DFT results

* Bi2N2OSTh4 (C222): OFR2 average volume per atom 23 Å^3/atom
* GaIn3P2Sb2 (Pm), neutral antimony vacancy (next to 1 Ga and 3 In), 32-atom cell, from the pure elements: r2SCAN+D3(BJ)+SOC (remark: doubtful: it includes the strain energy of another functional's geometry) formation enthalpy 1.4 eV
* In10Sn4Bi (I4/m), neutral In vacancy (10-fold site), 30-atom cell: DFT (PBEsol) (remark: doubtful) density of states within about 0.4 eV of the Fermi energy 0.398 states/eV per atom
* GaOZr3 (Cmcm): SevenNet-l3i5 (machine-learned potential) (remark: doubtful: it relaxed to a cell whose proportions differ from the given one's by over 8%) average volume per atom 18 Å^3/atom
* CoCu2Pt2 (R-3m): EAM (force field) bulk modulus B 169 GPa
* Ca5Au4Ge (P4/mmm), (101) surface, 10.4 Å film: r2SCAN meta-GGA γ_surf 0.9 J m⁻²
* AlNiRh2(110) surface (Fm-3m), 10.4 Å film: DFT-LDA (remark: doubtful: it includes the strain energy of another functional's geometry) γ_surf 2.4 J m⁻²
* InNZr2(001) surface (Cmcm), 6.9 Å film: r2SCAN meta-GGA mean distance to the closest neighbouring atom 2.407 Å, separation of the film's two opposite outermost atomic planes 5.086 Å, minimum atomic pair distance r_min 2.193 Å
* MoNb (Pm-3m), substitutional hafnium impurity at the niobium site, 25% Hf: vdW-DF-C09 density of states within about 0.4 eV of the Fermi energy 0.976 states/eV per atom
* Hf2Pt2S3Se5 (P3m1), substitutional tantalum impurity at the hafnium site (site 2 of 2), 1 in 8: r2SCAN+D3(BJ) substitution energy 2.2 eV
* AlBa3N3 (P6_3/m): TM calculated energy band gap 0.2 eV
* Ag4CaP2 (Cmmm), substitutional silicon impurity at the phosphorus site, 25% Si: r2SCAN meta-GGA length of lattice vector a 4.151 Å, cell parameter along the b axis 15.02 Å, c-axis length 4.136 Å, average nearest-neighbor distance at the doped site 2.242 Å, volume change per atom 0.156 %
* CGaMnMo (P-3m1): DFT (PBEsol) density of states within about 0.4 eV of the Fermi energy 0.506 states/eV per atom, DOS spin polarization near EF -23.64 %, largest local spin magnetic moment μ_spin 2.010 Bohr magnetons
* YInSe2 (R3m), (11-20) surface, 8.1 Å film: r2SCAN meta-GGA γ_surf 0.5 J m⁻²
* MgSc3Ni2 (P4/mmm), (110) surface, 6.7 Å film: HSE06 hybrid DFT work function φ 3.4 eV
* MoNiRu(010) surface (P2_1/m), 8.4 Å film: HSE06 hybrid DFT calculated energy band gap 0.0 eV
* La4PtSeS2 (P2/m), neutral S vacancy (site 1 of 2), 32-atom cell, from the pure elements: GAM (remark: doubtful: it includes the strain energy of another functional's geometry) formation enthalpy 3.9 eV
* Au3Sn (Cmcm): DFT (PBEsol) average volume per atom 20 Å^3/atom
* silicon ditelluride (P2_1/c), two-dimensional structure, 1 layer: DFT (PBEsol) valence band maximum below the vacuum level 5.2 eV
* Mn3Sn(10-10) surface (P6_3/mmc), 9.3 Å film: PBEsol+DMFT calculated energy band gap 0.0 eV
* Ag2Cl4Zn (I-4), neutral silver vacancy (site 1 of 2), 35-atom cell, from the pure elements: SOGGA11 (remark: doubtful: it includes the strain energy of another functional's geometry) formation enthalpy 0.4 eV
* silver orthotellurate(11-20) surface (R-3), 5.1 Å film: HSE06 hybrid DFT valence band maximum below the vacuum level 5.5 eV
* La6AgAuO12 (C2/m): DFT (PBEsol) strong-absorption onset (α = 10 μm⁻¹) 2.452 eV, spectral reflectance at 589 nm 21.14 %, refractive index at 589 nm 2.677, k at 589 nm 0.244, refractive index at 193 nm 2.256, k at 193 nm 1.246
* AgNiSc2(110) surface (P4/mmm), 4.5 Å film: r2SCAN+rVV10 density of states within about 0.2 eV of the Fermi energy 0.942 states/eV per atom
* Ba5MgSr4(110) surface (P4/mmm), 12.3 Å film: r2SCAN meta-GGA (remark: doubtful) density of states within about 0.2 eV of the Fermi energy 1.375 states/eV per atom
* Fr2Se2Zn (Ibam), substitutional mercury impurity at the zinc site, 1 in 6: DFT (PBEsol) substitution energy 0.9 eV
* Pd4Ag (R-3m): PET-OMat-S (machine-learned potential) E_form 0.0 eV/atom
* Nb7Ta2(010) surface (C2/m), 4.6 Å film: PBEsol+DMFT max. long-lived d moment (PM state) 0.143 Bohr magnetons, maximum equal-time d-shell moment 1.761 Bohr magnetons, effective mass enhancement 1.098
* thallium(III) selenide(010) surface (C2/c), 12.6 Å film: DFT (PBEsol) electron affinity χ 4.0 eV
* CFe2MnSc (P4/mmm): DFT (PBEsol) (remark: doubtful) density of states within about 0.4 eV of the Fermi energy 0.961 states/eV per atom, DOS spin polarization near EF -43.18 %, largest local spin magnetic moment μ_spin 1.636 Bohr magnetons, magnetocrystalline anisotropy energy E_MCA (positive favors an easy axis) -0.140 meV atom⁻¹, K_MCA (> 0 for an easy axis) -2.009 MJ/m³
* Ag2GeMgSe4(100) surface (I-4), 14.8 Å film: HISS valence band maximum below the vacuum level 7.0 eV
* chalcopyrite ZnSnN2 (I-42d), (110) surface, 5.0 Å film: r2SCAN+SOC calculated energy band gap 0.7 eV